First-principles data

Within MS-B86bl, CoIn$_8$ [No. 189] (-1.5% (0001) biaxial strain) is found to have a density of states within about 0.2 eV of the Fermi level of 0.476 states/eV per atom.
Within r2SCAN, C40 NbSi$_2$ (+3% (10$\bar{1}$0) biaxial strain) is found to have a density of states within about 0.2 eV of the Fermi level of 0.386 states/eV per atom, an energy relative to the unstrained cell of 35.63 meV/atom and a mean in-plane stress, positive in tension of 12.42 GPa.
Within PBEsol, NbMoRuPt [No. 216] is found to have a density of states within about 0.2 eV of the Fermi level of 1.104 states/eV per atom and a mean Fermi velocity of 3.236 10⁵ m/s.
HfTe$_2$ [No. 186] (-1.6% (0001) biaxial strain) was studied in mBEEF, where its density of states within about 0.2 eV of the Fermi level equals 0.252 states/eV per atom.